First-principles data

Compound & Symmetry & System & Theory & Remark & Result \\
\hline
gallium arsenide & - & (C_As–Li_i) defect complex, charge 0, atom: Li with 1 C at 2.21 Å, 3 As at 2.49 Å and 6 Ga at 2.62 to 2.95 Å, part of the defect & HSE06 ΔSCF on r²SCAN geometries & such values missed their lab check, which had only other elements; one k-point can split like atoms by about 0.3 eV & core-level Li 1s binding-energy shift (relative to Li on Ga's site at charge -2) 2.63 eV \\
the reaction CH3CCH2* → CH3CCH* + H* on Si/Ti-terminated Ti5Si3(0001) & - & - & rev-vdW-DF2 & not checked against measurements; the program warned about an electronic state & reaction energy (each species adsorbed separately) -1.91 eV \\
amorphous In-Ga oxide (In:Ga = 3:1) & - & O atom (bonded to 1 In and 2 Ga; 2.48 Å from the defect) at an O vacancy holding one H (charge -1; as H on metal; the missing O was bonded to 3 In and 1 Ga; nearest metals In at 1.9 Å, In at 2.0 Å, Ga at 2.1 Å, In at 2.7 Å and Ga at 3.7 Å) & LAK on r²SCAN geometries & such values missed their lab check; a learned potential made the glass; it may ionize in a larger cell; metals trap two of the electrons, and in HSE06 such forms are almost never as stable as charge +1 & quadrupole coupling C_Q of ¹⁷O 4.88 MHz \\
aluminum nitride & - & (Li_Al–O_N) defect complex, charge +1, spin 1, about Cs symmetry, nucleus: Al with 4 N at 1.87 to 1.89 Å, 1.89 Å from the atom with the most spin, mean of 2 alike, the higher in isotropic coupling's size of 2 such & PBEsol on HSE06 geometries & the isotropic part lacks core polarization & isotropic ²⁷Al hyperfine coupling a -10.3 MHz; axial ²⁷Al hyperfine coupling b (A∥ = a + 2b) 0.29 MHz \\
zinc-blende SiC (3C, F-43m) with 6.25% O substitution on the Si sublattice (3.0×10²¹ dopants/cm³) & - & neutral dopants in a periodic supercell, undoped r2SCAN lattice parameters, C2v site symmetry, without SOC & LAK on r²SCAN geometries & not checked against measurements & calculated band gap of the undoped host 2.134 eV \\
silicon & - & (S_Si–O_i) defect complex, charge-state-specific ground-state geometry & HSE06 & - & transition level above valence band (+2/+1) 0.47 eV; pressure coefficient of the transition level's height above the valence band (+2/+1) 14 meV/GPa; pressure coefficient of the transition level's depth below the conduction band (+2/+1) -32 meV/GPa \\
amorphous In-Ga-Zn-O (In:Ga:Zn = 4:1:1) & - & In atom (bonded to 5 O; 2.84 Å from the defect) at an O vacancy (charge 0; the missing O was bonded to 4 In; nearest metals In at 1.8 Å, In at 2.1 Å, In at 2.2 Å, In at 2.8 Å and In at 3.5 Å) & r2SCAN & not checked against measurements; a learned potential made the glass; includes a lasting rearrangement of the glass; with the core hole its sign may differ & initial-state In 1s binding-energy shift (relative to its element's mean in the defect-free film) 0.05 eV; initial-state In 1s binding-energy shift (relative to the same atom without the defect) 0.26 eV \\
niobium & Im-3m, No. 229 & free-standing (110) slab, 0.7 nm thick,, slab of 3 atomic layers, ordered H adlayer (6.4 atoms/nm²) on the top surface, 300 K, transport along [1-1-1] & RPBE on rescaled r²SCAN geometries & not checked against measurements & ballistic conductance per width 10.0 G₀/nm; ballistic conductance per cross-sectional area 1.09 ×10¹⁵ S/m²; ratio to the bulk's ballistic conductance per area 0.596; ratio to the bulk's conductivity (at the same constant relaxation time) 0.452; ratio to the clean film's ballistic conductance (along the same crystal direction) 0.767 \\
the gas-phase abstraction W((CH3)3CN)2(N(CH3)2)2 + CH3 → W(CH3C(CH2)(CH3)N)((CH3)3CN)(N(CH3)2)2 + CH4 & - & - & r²SCAN-D4//ωB97X-D3(BJ) & the same calculation in ωB97M-V missed its lab check on activation energies & activation enthalpy at 298 K (from separated reactants, doublet path) 34.7 kJ/mol \\
zirconium carbide & Fm-3m, No. 225 & point defect Mn_Zr & r2SCAN & not checked against measurements & solution energy (against bulk Mn and bulk Zr) 3.74 eV \\
AlH(CH3)2* dissociation to Al(CH3)2* and H* on the Al/Rh-terminated RhAl(110) surface with 15.8 preadsorbed Rh atoms per nm² & - & surface cell area 1.01 nm² & RPBE//rev-vdW-DF2 & the top lies below the separated reactants or products & energy of the transition state relative to the gas-phase reactant -2.18 eV \\
bare Ir(111) & - & band of the antisymmetric Mo-F stretch of F bonded to Ir and Mo (one mode per cell) at the reacting site after the step MoF6 → MoF5* + F*, 1.0 nm² cell & r²SCAN+rVV10 & the product may have lower forms & mean length of the stretching bonds 2.141 Å; Cartesian force constant between the bond's two atoms (along the bond) 1.8 eV/Å² \\